PBEsol+DMFT run on SrMnSi, slab model of the (100) surface, about 10 Å thick, orientation given in the ordered crystal's axes, with lanthanum in place of the outermost strontium finished: highest long-lived on-site d-electron moment in the paramagnetic (PM) phase = 1.696 Bohr magnetons, instantaneous d-shell moment (maximum over sites) = 2.498 Bohr magnetons, mass enhancement m*/m = 2.737
PBEsol+DMFT run on MnAu₃Al₂ in C2/m, Re incorporated on the Mn sublattice, 1 of 6 replaced (remark: not the ground state) finished: highest long-lived on-site d-electron moment in the paramagnetic (PM) phase = 3.760 Bohr magnetons, instantaneous d-shell moment (maximum over sites) = 3.865 Bohr magnetons
PBEsol+DMFT run on Co₂FeSi in Fm3̄m finished: highest long-lived on-site d-electron moment in the paramagnetic (PM) phase = 2.481 Bohr magnetons, instantaneous d-shell moment (maximum over sites) = 2.696 Bohr magnetons
PBEsol+DMFT run on V₂Se₃ in Cm, (010) surface plane, 15.5 Å thick finished: highest long-lived on-site d-electron moment in the paramagnetic (PM) phase = 1.050 Bohr magnetons, instantaneous d-shell moment (maximum over sites) = 2.095 Bohr magnetons, mass enhancement m*/m = 1.898
PBEsol+DMFT run on Hf₄Cr₂CN₅ in P3̄m1, neutral C vacancy, 48 atoms/cell finished: highest long-lived on-site d-electron moment in the paramagnetic (PM) phase = 2.806 Bohr magnetons, instantaneous d-shell moment (maximum over sites) = 3.073 Bohr magnetons
PBEsol+DMFT run on 2H-tin disulfide, Cr incorporated on the Sn sublattice, 1 of 9 replaced finished: highest long-lived on-site d-electron moment in the paramagnetic (PM) phase = 3.093 Bohr magnetons, instantaneous d-shell moment (maximum over sites) = 3.332 Bohr magnetons
PBEsol+DMFT run on Ni₆In₂BiSb in P6̄m2, neutral Ni vacancy (next to 2 In, 6 Ni and 3 Sb), 30 atoms/cell finished: highest long-lived on-site d-electron moment in the paramagnetic (PM) phase = 0.096 Bohr magnetons, instantaneous d-shell moment (maximum over sites) = 0.987 Bohr magnetons
PBEsol+DMFT run on TaNb₂Co₉ in R3̄m, (0001) surface plane, 6.2 Å thick finished: highest long-lived on-site d-electron moment in the paramagnetic (PM) phase = 0.487 Bohr magnetons, instantaneous d-shell moment (maximum over sites) = 1.769 Bohr magnetons, mass enhancement m*/m = 1.736
PBEsol+DMFT run on CrPt₅P in P4/mmm finished: highest long-lived on-site d-electron moment in the paramagnetic (PM) phase = 3.755 Bohr magnetons, instantaneous d-shell moment (maximum over sites) = 3.946 Bohr magnetons
PBEsol+DMFT run on FeRhSe₂ in P4̄m2, free-standing 2D crystal, 1-layer finished: highest long-lived on-site d-electron moment in the paramagnetic (PM) phase = 0.410 Bohr magnetons, instantaneous d-shell moment (maximum over sites) = 1.958 Bohr magnetons, mass enhancement m*/m = 1.389
PBEsol+DMFT run on PtAg₃ in Pm3̄m, Fe incorporated on the Ag sublattice, dopant: Fe, 16.7% finished: highest long-lived on-site d-electron moment in the paramagnetic (PM) phase = 2.898 Bohr magnetons, instantaneous d-shell moment (maximum over sites) = 2.974 Bohr magnetons
PBEsol+DMFT run on manganese aluminum boride MAB phase in Cmmm finished: highest long-lived on-site d-electron moment in the paramagnetic (PM) phase = 0.442 Bohr magnetons, instantaneous d-shell moment (maximum over sites) = 1.866 Bohr magnetons, mass enhancement m*/m = 1.614
PBEsol+DMFT run on FePt₃ in P4/mmm, Mg incorporated on the Pt sublattice (site 2 of 2), 1 of 24 replaced finished: highest long-lived on-site d-electron moment in the paramagnetic (PM) phase = 2.887 Bohr magnetons, instantaneous d-shell moment (maximum over sites) = 3.030 Bohr magnetons
PBEsol+DMFT run on SrCu₂O₃ in Cmmm finished: highest long-lived on-site d-electron moment in the paramagnetic (PM) phase = 0.793 Bohr magnetons, instantaneous d-shell moment (maximum over sites) = 0.920 Bohr magnetons
PBEsol+DMFT run on tavorite LiCoSO₄F finished: highest long-lived on-site d-electron moment in the paramagnetic (PM) phase = 2.895 Bohr magnetons, instantaneous d-shell moment (maximum over sites) = 2.914 Bohr magnetons
PBEsol+DMFT run on WTiO4 in I41md, (110) surface, 7.1 Å film finished: highest long-lived on-site d-electron moment in the paramagnetic (PM) phase = 0.110 Bohr magnetons, instantaneous d-shell moment (maximum over sites) = 1.287 Bohr magnetons
PBEsol+DMFT run on Mg2NbIr in F-43m, (110) surface, 4.5 Å film finished: highest long-lived on-site d-electron moment in the paramagnetic (PM) phase = 0.329 Bohr magnetons, instantaneous d-shell moment (maximum over sites) = 1.823 Bohr magnetons, mass enhancement m*/m = 1.203
PBEsol+DMFT run on FeGa in R-3m, Cu substituting for Fe (site 1 of 3), 1 in 13 finished: highest long-lived on-site d-electron moment in the paramagnetic (PM) phase = 1.642 Bohr magnetons, instantaneous d-shell moment (maximum over sites) = 2.243 Bohr magnetons
PBEsol+DMFT run on kesterite-type CZTSe, Ni incorporated on the Cu sublattice (site 1 of 2), 1 of 8 replaced finished: highest long-lived on-site d-electron moment in the paramagnetic (PM) phase = 0.917 Bohr magnetons, instantaneous d-shell moment (maximum over sites) = 1.038 Bohr magnetons
PBEsol+DMFT run on BaMn₂Al₉ in P6/mmm, Sn incorporated on the Al sublattice (2-fold site), dopant: Sn, 5.56% finished: highest long-lived on-site d-electron moment in the paramagnetic (PM) phase = 1.071 Bohr magnetons, instantaneous d-shell moment (maximum over sites) = 2.086 Bohr magnetons
PBEsol+DMFT run on TlCrOsO₆ in P312, (112̄0) surface plane, 7.6 Å thick finished: highest long-lived on-site d-electron moment in the paramagnetic (PM) phase = 1.451 Bohr magnetons, instantaneous d-shell moment (maximum over sites) = 2.101 Bohr magnetons
PBEsol+DMFT run on CrPt₆Cu in Fm3̄m, neutral antisite Cr on the Cu sublattice, 32 atoms/cell finished: highest long-lived on-site d-electron moment in the paramagnetic (PM) phase = 3.611 Bohr magnetons, instantaneous d-shell moment (maximum over sites) = 3.833 Bohr magnetons
PBEsol+DMFT run on ScMoO2 in R-3m finished: highest long-lived on-site d-electron moment in the paramagnetic (PM) phase = 0.496 Bohr magnetons, instantaneous d-shell moment (maximum over sites) = 1.999 Bohr magnetons, mass enhancement m*/m = 1.450
PBEsol+DMFT run on PtNi₅Se₈ in I4̄m2 finished: highest long-lived on-site d-electron moment in the paramagnetic (PM) phase = 0.120 Bohr magnetons, instantaneous d-shell moment (maximum over sites) = 1.086 Bohr magnetons